Computed values

Compound; Space group; System; Method; Remark; Result
zinc-blende InP; F-43m; N on P's site next to a vacancy of P, charge -1, atom: P with 4 In at 2.54 to 2.63 Å, 4.1 Å from the defect; PBEsol ΔSCF on r2SCAN geometries; "such values missed their lab check, which had only other elements; one k-point can split like atoms by about 0.3 eV"; EB(P 2p) − EB(P 2p, perfect crystal) -0.43 eV
zinc-blende cadmium telluride; F-43m; tellurium-site phosphorus neighboring tellurium-site arsenic, charge +2, atom: P with 1 As at 2.34 Å and 3 Cd at 2.50 to 2.60 Å, part of the defect; PBEsol ΔSCF on r2SCAN geometries; such values missed their lab check, which had only other elements; P 2p XPS chemical shift vs. P on the Te site (q = -1) 1.42 eV